DFT results

Task: estimate the TASK on r2SCAN geometries result for In-doped Si3Ge (P-4m2, 6.25% of Ge sites substituted, 7.5×10²⁰ cm⁻³) (neutral dopants arranged periodically in an ordered alloy, fixed undoped r2SCAN cell, without spin-orbit interaction) (remark: the same calculation in HSE06 missed its lab check).
Answer: calculated band-gap change ΔE_g for jellium hole doping of the pure host to the same carrier concentration 0.017 eV, optical effective mass of the undoped host with the same number of holes in a jellium background 0.316 m_0 and unscreened plasmon energy of the undoped host at matched hole density in a homogeneous neutralizing background 1.81 eV

Q: What does HSE06 on r2SCAN geometries give for a Ga atom (bonded to 4 O; 3.94 Å from the defect) at an O vacancy holding two H (charge 0; as two H on metals; the missing O was bonded to 2 Ga and 1 Zn; nearest metals Ga at 1.7 Å, Ga at 1.9 Å, Zn at 3.4 Å, In at 3.9 Å and Ga at 4.1 Å) in low-density amorphous structure of InGaZnO4 at 5.24 grams per cubic centimetre (remark: such values missed their lab check; a learned potential made the glass)?
A: The ⁷¹Ga C_Q is -14.2 MHz.

Q: What does transition-state theory on optB88-vdW//r2SCAN+rVV10 give for the reaction O-[C5H13O2Si]* + Hf(OtBu)4 → O-Hf(OtBu)3* + [C5H13O2Si]OtBu* (Hf(OtBu)4 = tetrakis(tert-butoxo)hafnium) at a full inhibitor layer of trimethoxy(propyl)silane (bound by Si(nPr)(OMe)3 + H* → SiC5H13O2* + CH4O; 2.5 per nm²) on a-HfO2 with an OH site density of 6.7 sites/nm² (1.19 nm² slab cell, gas phase at 10 Pa) (remark: not checked against measurements; a higher saddle may lie on the way; an unconfirmed saddle; crowded by its periodic images; one patch of a glass that a learned potential made; with estimated vibrations)?
A: The E_a(from adsorbed state, 250 °C) in the Arrhenius rate law is 3.13 eV, the log10 k_fwd (k_fwd in s⁻¹, adsorbed reactant) at 250 °C is -21.4 and the base-10 logarithm of the per-site forward rate in s⁻¹ at 250 °C, assuming no reverse reaction is -27.0.

Task: estimate the r2SCAN+rVV10 result for a shorted metal-ferroelectric-metal structure of Pca2_1 Hf0.5Zr0.5O2(001) with W(110) as top and bottom electrodes (8 cation planes thick, ordered alloy, bcc W strained to fit the film, abrupt single-domain model, polarization counted from cubic fluorite, with La in place of all the outermost cations and 1/2 O removed for each outermost cation at its top interface, at the top electrode) (remark: this method missed its lab check; includes any change in the interface's bonding).
Answer: ΔΦ_B for electrons (P away from electrode − P toward electrode) 0.74 eV, Φ_n(P away from electrode) − Φ_n(P toward electrode), scaled to a thick film 0.76 eV and effective screening length λ 0.061 Å

Task: estimate the B3LYP-D4/C-PCM result for the intermediate (INT) along the aqueous-phase pathway for Si–O bond breaking by the HF2⁻ anion in the Si(OSiH3)(OH)F-OSiH3 cluster model of SiO2 (3 further explicit waters, etchant at 1 mol/L, associative path; at this point: adduct).
Answer: Si–O distance to the leaving group 1.680 Å

Task: estimate the hybrid DFT (HSE06) result for the (F_C–F_i) defect complex in 4H-CSi in P6_3mc (4H polytype, charge +1, spin 1/2, on the quasi-cubic site of C, about C1 symmetry, nucleus: Si with 1 F at 1.82 Å and 3 C at 1.83 to 1.86 Å, with the most spin) (remark: probably depends on the cell's size; the isotropic part lacks core polarization).
Answer: isotropic HFCC of ²⁹Si -40.7 MHz and ²⁹Si dipolar hyperfine coupling T (A∥ = a_iso + 2T) -17.4 MHz

Q: What does DFT (LDA) give for rocksalt MgO with 4 Mg replaced by Be in a supercell of 16 formula units (one quasi-random cell, (111) film at -2% biaxial strain, space group P1, pseudocubic axes a ≤ b ≤ c, single domain at 0 K and fixed strain) (remark: not checked against measurements; for one orientation of the dopants; r2SCAN+rVV10 missed a lab check of how strain shifts anatase's soft mode; r2SCAN+rVV10 misses the rise in permittivity seen in real (Be,Mg)O films)?
A: The polarisation response to a 1 MV/cm field normal to the film, in the more polarisable sense is 0.83 μC/cm2 and the stored energy density at an out-of-plane field of 1 MV/cm in the softer direction is 0.42 J/cm³.

Task: estimate the ωB97M-V//ωB97X-D3(BJ) result for gas-phase dissociative electron capture by Sr(allyl) producing allyl⁻ and a free Sr atom (remark: not checked against measurements).
Answer: thermodynamic energy threshold E_thr at 0 K 0.96 eV

Task: estimate the a collision-limit estimate on ωB97M(2)//PBE0-D3(BJ) result for the gas-phase reaction PH2(SiH3) → PH2 + SiH3 (remark: not checked against measurements).
Answer: upper bound on log10(k∞/s⁻¹) at 200 °C -15.4, upper bound on log10(k∞/s⁻¹) at 300 °C -9.7 and upper bound on log10(k∞/s⁻¹) at 400 °C -5.6

Task: estimate the r2SCAN on HSE06 geometries result for an Y_Si center in alpha-quartz O2Si in P3_221 (charge +1, spin 1, about C1 symmetry, nucleus: O with 1 Si at 1.67 Å and 1 Y at 2.38 Å, 2.84 Å from the atom with the most spin) (remark: a lower, rearranged state exists; in a test radical the isotropic part was over 25% off the all-electron value).
Answer: ¹⁷O isotropic hyperfine coupling constant -46.9 MHz and ¹⁷O anisotropic HFCC A_aniso (A∥ = A_iso + 2A_aniso) -59.2 MHz

Q: What does HISS give for V_S near the a-SiO2/1L-MoS2 interface (1.5 Å into the monolayer MoS2 from interface 2, at a site bonded to 3 Mo, Fermi level at the VBM of monolayer MoS2, against orthorhombic S8) (remark: one site in one model; the defect moves or rebonds away from this site; includes a wider rearrangement of the stack; not converged with the cell's size; not checked against measurements)?
A: The formation energy of the +2 charge state is 3.49 eV.

Q: What does r2SCAN+rVV10//rev-vdW-DF2 give for CH3CH(CH)NCH adsorbed on the Al/Co-terminated CoAl(110) surface (remark: the same calculation in rev-vdW-DF2 missed its lab check; the slab's lower magnetic state isn't used)?
A: The ΔE_f (vs. CH4(g), NH3(g), H2(g)) is 4.02 eV.

Q: What does DFT (PBEsol) give for a 3-atom Cu cluster on Al(111) (lowest form found, unreacted with the surface) (remark: the same calculation in r2SCAN+rVV10 missed its lab check; a cluster changed between flat and heaped in this method)?
A: The energy per atom to break the cluster up completely into isolated adatoms on the surface is 0.40 eV, the E_(N−1) + E_1 − E_N (adsorbed clusters and isolated adatom) is 0.74 eV, the formation energy per atom relative to the bulk metal is 0.52 eV and the average energy per atom needed to remove all atoms of the cluster from the surface to vacuum as free atoms is 3.55 eV.

Task: estimate the rev-vdW-DF2 result for the reaction CH3CH(CH3)NCHCHN* → CH3CH(CH3)NCHCH* + N* on Ni/Si-terminated NiSi(111) (remark: this method missed its lab check).
Answer: forward barrier E_a,fwd, referenced to the adsorbed reactant 1.08 eV

Task: estimate the PBE0-D3(BJ) result for the gas-phase reaction Mo(iPr-amd)3 + H2 → MoH(iPr-amd)2 + HiPr-amd (iPr-amd: N,N'-diisopropylacetamidinato) (remark: not checked against measurements; the saddle lies below the separated products; oxidative addition wasn't searched).
Answer: one-step enthalpic barrier at 298 K, measured from the isolated reactants 98.4 kJ/mol and entropy of activation at 298 K and 1 bar (elementary step, from separated reactants) -130 J/(mol K)

Task: estimate the B3LYP-D4/C-PCM result for the aqueous cleavage of the Si-F bond of Si(OSiH3)3-F (a cluster model of fluorinated SiO2) by H3PO4 (explicit solvation by 3 further H2O, 1 mol dm⁻³ etchant, by an associative mechanism) (remark: this method missed its lab check).
Answer: Gibbs free energy at 25 °C of the upper point relative to the lower point (points taken from the ωB97M-V barrier) 66.8 kJ/mol

Q: What does transition-state theory on optB88-vdW//r2SCAN+rVV10 give for the reaction O-H* + Hf(NMe2)4 → O-Hf(NMe2)3* + HNMe2 (Hf(NMe2)4 = tetrakis(dimethylamido)hafnium) at a full inhibitor layer of trimethoxy(propyl)silane (bound by Si(nPr)(OMe)3 + H* → SiC5H13O2* + CH4O; 1.6 per nm²) on a-Ta2O5 with an OH site density of 4.7 sites/nm² (1.27 nm² slab cell, gas phase at 10 Pa) (remark: not checked against measurements; one patch of a glass that a learned potential made; other bonds change too; the slab has a lower form; with estimated vibrations)?
A: The log10 k_fwd (k_fwd in s⁻¹, adsorbed reactant) at 250 °C is 11.0, the log10 of the reverse rate constant in s⁻¹ at 250 °C is 7.4 and the log10 of the reaction probability at 250 °C is 0.0.

Q: What does DFT (r2SCAN) give for H interstitial in amorphous In-Zn-O (In:Zn = 2:1) (simulation cell of 168 atoms, sample ID 4) (remark: a learned potential made the glass; the activation energy is too high, to judge by measurements)?
A: The E_m (long-range, from the deepest site), q = +1 is 1.45 eV.

Q: What does DD-RSH-CAM give for W on Ga's site in CuAu-ordered GaAlAs2 in P-4m2 (an ordered alloy)?
A: The 0–0 transition energy for hole capture starting from charge state 0 is 1.21 eV, the relaxation energy for hole capture in charge state 0 is 0.13 eV, the ⟨ħω⟩ (h⁺ capture, initial q = 0) is 29 meV, the Huang–Rhys factor S (lower bound, hole capture, q = 0) is 4.3, the classical hole capture barrier (q = 0) is 2.34 eV and the vertical emission energy for radiative hole capture by the 0 state is 1.09 eV.

Q: What does DFT (r2SCAN) give for N on O's site in amorphous Ga-Zn oxide (Ga:Zn = 1:2) (at an O site originally bonded to Ga at 1.85 Å, Zn at 1.97 Å, Zn at 2.02 Å, Zn at 2.12 Å) (remark: a learned potential made the glass; not checked against measurements, and a related check on crystals missed; a single hole may be bound too weakly; one site in one model)?
A: The transition level ε(+1/0) measured down from the CBM is 1.45 eV, the transition level ε(0/-1) measured down from the CBM is 0.35 eV, the transition level ε(+1/0) measured from the VBM is 0.09 eV and the transition level ε(0/-1) measured from the VBM is 1.19 eV.

Q: What does rev-vdW-DF2 give for the reaction cyclo[C(CHC)CHCHCHCH]* → cyclo[C(CHC)CCHCHCH]* + H* on Ru(0001) (remark: not checked against measurements)?
A: The reaction energy at infinite separation of the adsorbed species is 0.57 eV.

Task: estimate the HISS result for an O vacancy with added 2 F near the interface of amorphous SiO2 on amorphous InGaZnO4 (model 2) (5.7 Å into the amorphous SiO2 from interface 2) (remark: one site in one model; not checked against measurements).
Answer: passivation energy gain relative to 2 free F atoms (positive = bound), for charge 0 both with and without the added atoms 12.02 eV, E_b relative to 2 free F atoms (positive if bound), E_F at the VBM of a-InGaZnO4 5.87 eV, binding energy of 2 F relative to free atoms (positive = bound), with the Fermi level at midgap of amorphous InGaZnO4 9.42 eV and total binding energy with respect to 2 isolated F atoms (positive = stable), Fermi level at the a-InGaZnO4 conduction band edge 12.02 eV

Task: estimate the ωB97X-D3(BJ) result for gaseous Si(SiMe3)Cl2⁺ (singlet, cation of: dichloro(trimethylsilyl)silicon).
Answer: Hirshfeld charge on the central silicon 0.48 e, Hirshfeld charge on the trimethylsilyl ligand 0.43 e and partial charge per Cl atom (Hirshfeld) 0.04 e

Q: What does PW6B95-D3(BJ) on a saddle from the learned potential OrbMol-v2 give for the gas-phase conversion of NbCl5 to Nb(SiH3)Cl4 via silylation by Si2H6 with release of SiH3Cl (remark: not checked against measurements; DFT didn't confirm this saddle)?
A: The electronic energy of the singlet transition state relative to the separated reactants is 98.5 kJ/mol.

Task: estimate the r2SCAN+rVV10 result for wurtzite GaN co-doped with Ca (16.7% of cation sites) and Nb (8.33% of cation sites) (cell and ions relaxed to zero stress, one Ga36Ca8Nb4N48 SQS cell, single ferroelectric domain) (remark: this method missed its lab check).
Answer: piezoelectric charge constant d33 6.9 pm/V, piezoelectric charge constant d31 -3.1 pm/V, piezoelectric charge constant d15 -4.9 pm/V and piezoelectric strain coefficient d33,f of a laterally clamped film, along c 4.31 pm/V

Task: estimate the r2SCAN+rVV10 result for single Cu atom on freestanding GaS monolayer with one S vacancy in the top S layer (landing site when arriving from above).
Answer: Bader partial charge of copper -0.15 e, Hirshfeld-partitioned spin magnetization on Cu 0.24 Bohr magnetons, total magnetic moment 1 Bohr magnetons and shortest Cu–Ga interatomic distance 2.34 Å

Q: What does optB88-vdW//r2SCAN+rVV10 give for bis(acetylacetonato)dioxomolybdenum adsorbed on a full inhibitor layer of acetic acid (bound by AcOH → C2H3O* + O* + ½ H2; 3.9 per nm²) on bare Mo(110) slab (1.54 nm² supercell) (remark: not checked against measurements)?
A: The adsorption energy for molecular (undissociated) adsorption, negative if favorable is -2.74 eV.

Q: What does r2SCAN+rVV10 give for GaEt3 adsorbed on bare NiAl(110) (1.08 intact molecules per nm²) (remark: at best metastable, as a reacted form is lower in r2SCAN+rVV10)?
A: The deformation energy of the surface is 0.13 eV, the adsorbate deformation energy is 1.31 eV, the adsorbate-slab interaction energy, excluding deformation energies is -2.43 eV and the non-local van der Waals contribution to the adsorption energy is -0.65 eV.

Q: What does hybrid DFT (HSE06) give for a B_i center in monoclinic O2Zr (at the energy minimum of the migration path) (remark: a rival form or path lies close; not checked against measurements)?
A: The lowest eigenvalue of the elastic dipole tensor in charge state +3, with the Fermi level at the VBM (positive for lattice expansion) is -2.4 eV, the intermediate principal value of the force dipole tensor (elastic dipole, positive for dilation of the crystal) in the +3 charge state, E_F at the valence band top is 14.6 eV and the P_1 in the +3 charge state for E_F = E_v (elastic dipole principal values ordered P_1 ≥ P_2 ≥ P_3, positive for dilatation of the crystal) is 18.9 eV.

Q: What does r2SCAN on HSE06 geometries give for a Zn_Si center in sinoite (N2OSi2) (charge 0, spin 1, about C1 symmetry, nucleus: Si with 1 O at 1.61 Å and 3 N at 1.71 to 1.73 Å, 1.73 Å from the atom with the most spin)?
A: The integrated spin magnetization in the atom's Voronoi volume is -0.006 electrons.

Q: What does DFT (r2SCAN) give for H at a vacancy trap on the Zr sublattice of B2Zr in P6/mmm (H coordinated by 1 B) (remark: not checked against measurements)?
A: The interstitial H–vacancy binding energy without zero-point correction (positive = attractive) is 1.17 eV and the E_bind(H_i–vacancy) incl. ZPE (attraction positive) is 1.21 eV.

Task: estimate the RPBE//rev-vdW-DF2 result for C2H2 adsorbed on Sc/Si-terminated ScSi(010) (axes c < a < b) (remark: the same calculation in rev-vdW-DF2 missed its lab check; the program warned about an electronic state).
Answer: adsorption energy E_ads (negative = bound) -1.40 eV and formation energy relative to CH4(g) and H2(g) 3.14 eV